{"formula": "α-In2Se3-type monolayer of AlInS3 (S-Al-S-In-S from the bottom)", "case": "coherent P reversal, clamped lattice, initial state: fourfold metal bottom, sixfold top, s = path length in all-atom coordinates, polar form = fourfold metal below", "xc": "r²SCAN+rVV10", "remark": "not checked against measurements", "electric potential of the vacuum above relative to the vacuum below at s = 2.57 Å [V]": 0.25, "electric potential of the vacuum above relative to the vacuum below at s = 2.95 Å [V]": 0.97, "electric potential of the vacuum above relative to the vacuum below at s = 3.33 Å [V]": 1.38, "electric potential of the vacuum above relative to the vacuum below at s = 3.59 Å [V]": 1.57, "electric potential of the vacuum above relative to the vacuum below at s = 3.91 Å [V]": 1.69, "electric potential of the vacuum above relative to the vacuum below at s = 4.18 Å [V]": 1.77}